First-principles data

Calculations on a Cr_La center in hexagonal lanthanum oxide (space group P-3m1) (charge +1, spin 1, about C3v symmetry, nucleus: La with 7 O at 2.36 to 2.67 Å, 3.98 Å from the atom with the most spin, mean of 6 alike) with PBEsol on HSE06 geometries (remark: hardly checked against measurements for such a metal; the isotropic part lacks core polarization) yield a ¹³⁹La isotropic hyperfine coupling constant of -0.74 MHz and an anisotropic ¹³⁹La hyperfine coupling constant b (A∥ = a + 2b) of -0.32 MHz.